First-principles data

harmonic transition-state theory on r2SCAN+rVV10//rev-vdW-DF2 run on dissociation step *RuH(PF3)3 → *RuH(PF3)2 + *PF3 on the (0001) facet of Ru (remark: the same calculation in rev-vdW-DF2 missed its lab check on barriers; an earlier saddle may be higher) finished: log₁₀ of the forward rate constant k_f (s⁻¹) at 200 °C = 8.7, log₁₀ of the forward rate constant k_f (s⁻¹) at 300 °C = 9.3, log₁₀ of the forward rate constant k_f (s⁻¹) at 400 °C = 9.8
harmonic transition-state theory on RPBE//rev-vdW-DF2 run on reaction CoO(iPr-amd)* → CoO* + iPr-amd* on Co(0001), iPr-amd: N,N'-diisopropylacetamidinate finished: log₁₀ of the forward rate constant k_f (s⁻¹) at 200 °C = 1.4, log₁₀ of the forward rate constant k_f (s⁻¹) at 300 °C = 3.4, log₁₀ of the forward rate constant k_f (s⁻¹) at 400 °C = 4.8, log10 of the site-normalized backward rate constant in s⁻¹ at unit coverages, 300 °C = 7.8
harmonic transition-state theory on RPBE//rev-vdW-DF2 run on reaction RhCp(CO)2* → Rh(cyclo[CCHCHCHCH])(CO)2* + H* on Al/Rh-terminated RhAl(110) finished: log₁₀ of the forward rate constant k_f (s⁻¹) at 200 °C = 3.3, log₁₀ of the forward rate constant k_f (s⁻¹) at 300 °C = 4.9, log₁₀ of the forward rate constant k_f (s⁻¹) at 400 °C = 6.1, log10 of the site-normalized backward rate constant in s⁻¹ at unit coverages, 300 °C = 7.2, common logarithm of the reaction probability per molecule striking the surface from the gas at 300 °C = -4.8
harmonic transition-state theory on RPBE//rev-vdW-DF2 run on the reaction Mo(NH3)Br4* → Mo(NH3)Br3* + Br* on Mo/N-terminated β-Mo2N(001) (remark: further bonds break past the saddle) finished: log₁₀ of the forward rate constant k_f (s⁻¹) at 200 °C = 10.2, log₁₀ of the forward rate constant k_f (s⁻¹) at 300 °C = 10.6, log₁₀ of the forward rate constant k_f (s⁻¹) at 400 °C = 10.9, log10 of the site-normalized backward rate constant in s⁻¹ at unit coverages, 300 °C = 9.6
harmonic transition-state theory on rev-vdW-DF2 run on decomposition of SiClOH* to OH* + SiCl* on the Si-terminated (10-11) facet of hexagonal-phase MoSi2 (remark: this method missed its lab check on barriers) finished: log₁₀ of the forward rate constant k_f (s⁻¹) at 200 °C = 10.4, log₁₀ of the forward rate constant k_f (s⁻¹) at 300 °C = 10.9, log₁₀ of the forward rate constant k_f (s⁻¹) at 400 °C = 11.2, log10 of the site-normalized backward rate constant in s⁻¹ at unit coverages, 300 °C = 8.7
harmonic transition-state theory on rev-vdW-DF2 run on the reaction CH3CH2I* → CH3CHI* + H* on Ir(111) (remark: this method missed its lab check on barriers; a reactant or product has no intact minimum) finished: log₁₀ of the forward rate constant k_f (s⁻¹) at 200 °C = 4.7, log₁₀ of the forward rate constant k_f (s⁻¹) at 300 °C = 6.0, log₁₀ of the forward rate constant k_f (s⁻¹) at 400 °C = 7.0, common logarithm of the reaction probability per molecule striking the surface from the gas at 300 °C = -0.5
harmonic transition-state theory on rev-vdW-DF2 run on ligand dissociation AlH2(acac)* → acac* + AlH2* on the (110) facet of Mo, acac: acetylacetonate (remark: this method missed its lab check on barriers; DFT didn't follow the whole path) finished: log₁₀ of the forward rate constant k_f (s⁻¹) at 200 °C = 9.5, log₁₀ of the forward rate constant k_f (s⁻¹) at 300 °C = 10.2, log₁₀ of the forward rate constant k_f (s⁻¹) at 400 °C = 10.6, log10 of the site-normalized backward rate constant in s⁻¹ at unit coverages, 300 °C = 10.4, common logarithm of the reaction probability per molecule striking the surface from the gas at 300 °C = 0.0
harmonic transition-state theory on rev-vdW-DF2 run on conversion of H2O* and O* into 2 OH* on IrAl(110) terminated by both aluminum and iridium (remark: this method missed its lab check on barriers) finished: log10 of the forward rate coefficient in s⁻¹ per surface site at 200 °C, for unit coverages of the reactants = 8.7, log10 of the forward rate coefficient in s⁻¹ per surface site at 300 °C, for unit coverages of the reactants = 9.2, log10 of the forward rate coefficient in s⁻¹ per surface site at 400 °C, for unit coverages of the reactants = 9.6, log10 of the site-normalized backward rate constant in s⁻¹ at unit coverages, 300 °C = 8.0
harmonic transition-state theory on RPBE//rev-vdW-DF2 run on SiHF3* → SiHF2* + F* step on the Si-terminated RhSi(011) slab (MnP prototype, axes b < a < c) (remark: only an estimate, as no saddle converged; the reactant is unbound in this method, so this means little) finished: log₁₀ of the forward rate constant k_f (s⁻¹) at 200 °C = 9.8, log₁₀ of the forward rate constant k_f (s⁻¹) at 300 °C = 10.1, log₁₀ of the forward rate constant k_f (s⁻¹) at 400 °C = 10.2
harmonic transition-state theory on optB88-vdW//rev-vdW-DF2 run on the reaction Ir(CH2CHCH2)(CO)* → Ir(CO)* + CH2CHCH2* on Si-terminated IrSi(011) (axes b < a < c) (remark: the same calculation in rev-vdW-DF2 missed its lab check on barriers) finished: log₁₀ of the forward rate constant k_f (s⁻¹) at 200 °C = 8.8, log₁₀ of the forward rate constant k_f (s⁻¹) at 300 °C = 9.5, log₁₀ of the forward rate constant k_f (s⁻¹) at 400 °C = 10.0, log10 of the site-normalized backward rate constant in s⁻¹ at unit coverages, 300 °C = 9.7
harmonic transition-state theory on RPBE//rev-vdW-DF2 run on cleavage of hydrogen from surface-bound CH3CH2CH2CH, with CH3CH2CH2C and H both staying adsorbed, on Al3Ti(110) terminated by aluminum finished: log₁₀ of the forward rate constant k_f (s⁻¹) at 200 °C = 7.8, log₁₀ of the forward rate constant k_f (s⁻¹) at 300 °C = 8.7, log₁₀ of the forward rate constant k_f (s⁻¹) at 400 °C = 9.4, log10 of the site-normalized backward rate constant in s⁻¹ at unit coverages, 300 °C = 10.9
harmonic transition-state theory on rev-vdW-DF2 run on the reaction Si2H6* + F* → SiH3SiH2* + HF* on Ru/Si-terminated CsCl-type RuSi(110) (remark: this method missed its lab check on barriers; an adsorbate has partly split) finished: log10 of the forward rate coefficient in s⁻¹ per surface site at 200 °C, for unit coverages of the reactants = -0.5, log10 of the forward rate coefficient in s⁻¹ per surface site at 300 °C, for unit coverages of the reactants = 1.9, log10 of the forward rate coefficient in s⁻¹ per surface site at 400 °C, for unit coverages of the reactants = 3.6